DFT results

compound & space group & method & shear modulus [GPa] & tensile modulus [GPa] \\
\hline
Lu$_{11}$Y$_{12}$HfO$_{26}$(O$_{2}$)$_{11}$ & P1, triclinic & r²SCAN & 65 & 172 \\
HfAu$_{5}$ & C2/m, monoclinic & r²SCAN & 31 & 87 \\
Ag$_{4}$Sn & I4/m, tetragonal & r²SCAN & 23 & 63 \\
YBiTe$_{3}$ & P2$_{1}$/m, monoclinic & r2SCAN+D4 & 15 & 38 \\
Cu$_{3}$ScO$_{6}$ & Cmmm, orthorhombic & r²SCAN & 80 & 211 \\
La$_{2}$Ni$_{2}$In & Pbam, orthorhombic & r²SCAN & 26 & 69 \\
Ruddlesden–Popper Sr$_{3}$Ti$_{2}$O$_{7}$ & I4/mmm, tetragonal & r2SCAN+U & 93 & 232 \\
BiBO3 & P21/c & r²SCAN & 33 & 85 \\
Sr$_{2}$CuO$_{3}$ & Immm, orthorhombic & r2SCAN+rVV10 & 63 & 159 \\
LuTa$_{3}$O$_{9}$ & P2$_{1}$/m, monoclinic & r²SCAN & 92 & 231 \\
Li$_{3}$MnGa$_{4}$ & I4/mmm, tetragonal & r²SCAN & 34 & 83 \\
NaCuTe$_{2}$ & P4/nmm, tetragonal & r2SCAN+rVV10 & 12 & 31 \\
K$_{3}$Ta$_{2}$O$_{7}$ & I4/mmm, tetragonal & r²SCAN & 57 & 144 \\
CoCu$_{3}$Ga$_{6}$ & P3m1, trigonal & r²SCAN & 58 & 148 \\
Ba$_{3}$Ti$_{2}$O$_{6}$ & I4/mmm, tetragonal & GGA-PBEsol & 56 & 144 \\
monoclinic GaTe & C2/m, monoclinic & r2SCAN+rVV10 & 15 & 37 \\
Cu$_{2}$PSe$_{4}$ & I$\bar{4}$2m, tetragonal & r²SCAN & 14 & 37 \\
Ba$_{3}$HoCr$_{4}$(PO$_{4}$)$_{8}$ & C2, monoclinic & r2SCAN+U & 40 & 101 \\
Mg2Te3O8 & C2/c & r²SCAN & 35 & 86 \\
Nb3As & P42/n & r2SCAN+rVV10 & 70 & 188 \\
ZrSi$_{2}$O$_{6}$ & C2/c, monoclinic & r2SCAN+rVV10 & 58 & 145 \\
Mg2Cu3Zn & P63/mmc & r²SCAN & 46 & 119 \\
Cr$_{3}$Ir$_{7}$ & C2/m, monoclinic & r²SCAN & 200 & 488 \\
CuHf$_{4}$N$_{3}$ & R$\bar{3}$m, rhombohedral & r²SCAN & 117 & 296 \\
MoAl$_{5}$ & P6$_{3}$22, hexagonal & r²SCAN & 106 & 252 \\
Li3GdBr6 & C2 & r2SCAN+rVV10 & 12 & 30 \\
Sc$_{8}$CN$_{3}$ & R$\bar{3}$m, rhombohedral & r2SCAN+rVV10 & 62 & 155 \\
Na$_{7}$LiSr$_{8}$Mn$_{8}$H$_{48}$ & Cm, monoclinic & r²SCAN & 22 & 56 \\
Bi$_{3}$SbTe$_{6}$ & P2$_{1}$/m, monoclinic & r²SCAN & 7 & 20 \\
Ca2Mn2C2N & C2/m & r²SCAN & 47 & 122 \\
Ca2CoMoO6 & P21/c & r2SCAN+U & 72 & 186 \\
ScPt$_{2}$In$_{7}$ & I4/mmm, tetragonal & r²SCAN & 35 & 93 \\